Task: estimate the r2SCAN+rVV10 result for a rearranged form of amorphous SiO2 with OH, after adsorbing 5.5 HCl per nm² (1.45 nm² cell) (remark: a rebuilt layer, which a real surface needn't reach; from a provisional projection; one patch of a glass that a learned potential made).
Answer: ⟨ICOHP⟩ of Cl–Si bonds, added Cl bound to 1 Si -8.12 eV and average Cl–Si ICOBI of added Cl atoms coordinated to 1 Si 0.91

Q: What does r2SCAN+rVV10 give for initially bare Si(100), with buckled dimers (p(2×2)), after adsorbing 10.2 Cl per nm² (1.18 nm² cell) (remark: a rebuilt layer, which a real surface needn't reach; from a provisional projection)?
A: The ⟨ICOHP⟩ of Cl–Si bonds, added Cl bound to 1 Si is -7.17 eV and the average Cl–Si ICOBI of added Cl atoms coordinated to 1 Si is 0.89.